Calculated properties

[scalar-relativistic r2SCAN] isolated neutral Ni–Cd atom pair, lowest electronic state found, the interaction energy over the bare nuclei's repulsion (remark: not checked against measurements): screening function (2.2 Å apart) = -3.89e-05, screening function (2.4 Å apart) = -8.12e-05
[harmonic transition-state theory on rev-vdW-DF2] CH3OH* + O* → CH3O* + OH* step on the (111) surface of Mo (remark: this method missed its lab check on barriers): log10 of the backward rate constant in s⁻¹ (300 °C, per site at unit coverages) = 8.7
[ωB97X-D3(BJ)] gaseous RuF(OH)⁻, quartet, anion of: fluoro(hydroxo)ruthenium: harmonic wavenumber (mode 1 of 6 in ascending order) = 133 cm-1, harmonic wavenumber (mode 2 of 6 in ascending order) = 142 cm-1, harmonic wavenumber (mode 3 of 6 in ascending order) = 493 cm-1, harmonic wavenumber (mode 4 of 6 in ascending order) = 563 cm-1, harmonic wavenumber (mode 5 of 6 in ascending order) = 588 cm-1, harmonic wavenumber (mode 6 of 6 in ascending order) = 3876 cm-1
[r2SCAN+rVV10] amorphous Al2O3 surface with an OH density of 7.2 nm⁻², HfCl4 adsorbed on a full inhibitor layer of aniline (bound by aniline + OH* → C6H6N* + H2O; 4.5 per nm²), less one molecule per cell,, 1.11 nm² cell (remark: not checked against measurements; one patch of a glass that a learned potential made; the slab has a lower form): molecular adsorption energy (negative if bound) = -1.47 eV
[harmonic transition-state theory on RPBE//rev-vdW-DF2] reaction Zn(C2H5)(hfac)* → Zn(hfac)* + C2H5* on Ru(0001), hfac: hexafluoroacetylacetonate (remark: no saddle, as the path falls straight to the products): log10 of the forward rate constant in s⁻¹ (200 °C) = 6.3, log10 of the forward rate constant in s⁻¹ (300 °C) = 7.2, log10 of the forward rate constant in s⁻¹ (400 °C) = 7.8, log10 of the backward rate constant in s⁻¹ (300 °C, per site at unit coverages) = 6.9, log10 of the reaction probability per collision from the gas (300 °C) = -11.5
[PBE0-D3(BJ)/SMD//B3LYP-D4 with no outer waters and a literature proton hydration energy] the aqueous equilibrium [CrO3(OH)]⁻ ⇌ [CrO4]²⁻ + H⁺ (remark: the same calculation in ωB97M-V/SMD missed its lab check; the method's mean absolute error on like measurements is 4.1 log units): pKa at 25 °C = 11.6
[ωB97M-V//ωB97X-D3(BJ)] gaseous Ge(OtBu), name: (tert-butoxo)germanium (remark: not checked against measurements): adiabatic electron affinity = 0.60 eV
[LDA] polar o-HfO2 with 6.25% of the cations replaced by Al and 1.56% of the O sites left vacant as compensation, stress-free, one quasi-random Hf30Al2O63 cell, uniform polarization reversal through the tetragonal structure (remark: not checked against measurements; the tetragonal structure is distorted): switching barrier = 60.0 meV per formula unit, energy of the reversed state relative to the start, with the dopants left in place = 37.5 meV per formula unit, spontaneous polarization (half the charge switched along c) = 48.3 μC/cm²
[PW6B95-D3(BJ)//ωB97X-D3(BJ)] gas-phase addition of Si2H6 to MoO2I2 to form MoO(SiH3O)(SiH3)I2 (remark: not checked against measurements): activation enthalpy at 298 K (from separated reactants, singlet path) = 111.4 kJ/mol
[ωB97M-V//ωB97X-D3(BJ)] gaseous MoF4(NH2), name: amidotetrafluoromolybdenum: Mo 4d share of the orbital emptied by vertical ionization = 68 %, F 2p share of the orbital emptied by vertical ionization = 24 %, share of the orbital emptied by vertical ionization that lies outside the free atoms' occupied shells = 5 %, root-mean-square radius of the orbital emptied by vertical ionization = 1.3 Å
[transition-state theory on r2SCAN+rVV10] HfO2 (amorphous), reaction Hf-O + H2 → Hf-H + H-O of one molecule with one Hf-O bond, at one 1.91 Å bond picked for a low product, with the attacked Hf bonded to 6 O, and the leaving O to 2 Hf at an angle of 140° to the bond (remark: not checked against measurements; a learned potential made the glass; other bonds change too; may be several orders of magnitude too high; the search is unsure in glasses with a metal; the attacked bond doesn't fully break; no tunnelling or back reaction): log10 of the rate per bond in s⁻¹ (in equilibrium with the gas at 1 bar, 25 °C) = -23.4
[ωB97X-D3(BJ)] reactant complex of the gas-phase ligand exchange Ni(CH2CHCH2)Cp + AlI3 → NiCpI + Al(CH2CHCH2)I2, singlet: Ni-C distance (bond that the reaction breaks) = 1.93 Å, Ni-C Mayer bond order (bond that the reaction breaks) = 1.79, Al-I distance (bond that the reaction breaks) = 2.47 Å, Al-I Mayer bond order (bond that the reaction breaks) = 1.15, Ni-I distance (bond that the reaction forms) = 5.01 Å, Ni-I Mayer bond order (bond that the reaction forms) = 0.00
[scalar-relativistic r2SCAN] an isolated pair of neutral N and Ba atoms, lowest electronic state found, head-on collision, by centre-of-mass energy (remark: not checked against measurements): distance of closest approach (at 1 eV) = 1.514 Å, distance of closest approach (at 3 eV) = 1.449 Å, distance of closest approach (at 10 eV) = 1.314 Å, distance of closest approach (at 30 eV) = 1.141 Å, distance of closest approach (at 100 eV) = 0.913 Å, distance of closest approach (at 300 eV) = 0.680 Å
[r2SCAN] vacancy-compensated, anion-doped Pca2₁ HfO2 with N on 3.12% of anion sites and 1.56% of O sites empty, (111) film at +2% biaxial strain, Hf32O61N2 cell, single domain, axis 1 the long one and 3 along the polarization as counted from fluorite (remark: not checked against measurements): piezoelectric constant d33,f of a clamped film (along its normal) = -0.80 pm/V
[scalar-relativistic r2SCAN] isolated neutral B–Sr atom pair, lowest electronic state found: highest occupied orbital energy (0.9 Å apart) = -4.15 eV, highest occupied orbital energy (1 Å apart) = -4.07 eV, highest occupied orbital energy (1.1 Å apart) = -4.01 eV, highest occupied orbital energy (1.2 Å apart) = -3.92 eV, highest occupied orbital energy (1.3 Å apart) = -3.74 eV, highest occupied orbital energy (1.4 Å apart) = -3.46 eV
[rev-vdW-DF2] adsorbed HCO on Si-terminated C54-TiSi2(111) (remark: some starts fell apart, so it may be short-lived): shortest bond from adsorbate C to surface Si = 1.81 Å, shortest bond from adsorbate C to surface Ti = 2.27 Å, shortest bond from adsorbate O to surface Si = 1.81 Å, shortest bond from adsorbate O to surface Ti = 2.20 Å, C-H bond length within the adsorbate = 1.09 Å, C-O bond length within the adsorbate = 1.39 Å
[r2SCAN] F interstitial at the Σ5 (310)/[001] symmetric tilt GB in CoSi2 (fluorite structure), one solute atom per 0.89 nm² (remark: not checked against measurements; the fracture surfaces are metastable; the host has moments that may be an artifact): Rice-Wang change in the work of separation per solute atom (negative if embrittling) (solute left where the cleavage finds it) = -2.24 eV, change in the work of separation per area (solute left where the cleavage finds it) = -0.40 J/m², free-surface segregation energy from an interstitial site in bulk CoSi2 (negative if bound) (solute left where the cleavage finds it) = -4.93 eV
[a collision-limit estimate on ωB97M-V//PBE0-D3(BJ)] gas-phase reaction SeH(hmds) → SeH + hmds, hmds: bis(trimethylsilyl)amido (remark: not checked against measurements): log10 of an upper bound on the high-pressure rate constant in s⁻¹ (200 °C) = -8.8, log10 of an upper bound on the high-pressure rate constant in s⁻¹ (300 °C) = -4.1, log10 of an upper bound on the high-pressure rate constant in s⁻¹ (400 °C) = -0.7
[r2SCAN-D4//PBE0-D3(BJ)] gas-phase reaction HfEt2 → HfEt + Et (remark: not checked against measurements): bond dissociation enthalpy at 298 K = 269.5 kJ/mol
[CCSD(T)//ωB97X-D3(BJ)] the gas-phase dissociative electron attachment e⁻ + SbCl → Sb + Cl⁻ (remark: not checked against measurements): thermochemical threshold energy at 0 K = -0.54 eV
[r2SCAN] aluminum (space group #225), in shear on (111) along [-1-12], other stresses relaxed (remark: past the first instability in r2SCAN): true shear stress (at 17.5% shear strain) = 6.54 GPa, true shear stress (at 21% shear strain) = 6.95 GPa, true shear stress (at 22.6% shear strain) = 6.98 GPa, true shear stress (at 24.5% shear strain) = 6.93 GPa, true shear stress (at 28% shear strain) = 6.63 GPa
[r2SCAN] rhodium silicide (space group #198), unsupported (111) film with a thickness of 0.81 nm, made, 12 atomic layers, unlike faces with the top one Rh-terminated and cut 0.81 Å above the next Si layer, 300 K, current along [1-21] (remark: not checked against measurements; very sensitive to the Fermi level): ballistic conductance per width = 2.62 G₀/nm, ballistic conductance per cross-sectional area = 0.251 ×10¹⁵ S/m², ratio to the bulk's ballistic conductance per area = 2.54, ratio to the bulk's conductivity (at the same constant relaxation time) = 1.30
[r2SCAN+rVV10] layered hexagonal (held flat) Al0.75Sc0.25N with Be on 18.8% of the cation sites and compensating vacancies on 6.25% of the N sites, stress-free, one quasi-random Al27Sc12Be9N45 cell (remark: not checked against measurements): lattice constant a = 3.365 Å, lattice constant c = 4.232 Å
[r2SCAN+rVV10] Lu-doped tetragonal (P42/nmc) ZrO2 with Lu on 12.5% of cation sites and compensating vacancies on 3.12% of O sites, stress-free, one quasi-random Zr28Lu4O62 cell: effective coordination number of Lu = 7.7, mean bond length of Lu = 2.291 Å, effective coordination number of Zr = 6.8, mean bond length of Zr = 2.158 Å, effective coordination number of O = 3.5, mean bond length of O = 2.172 Å